cubic zinc telluride, zinc-site silver (AgZn)
functional: HSE06
highest stable charge: 0.00 e
lowest stable charge: -1 e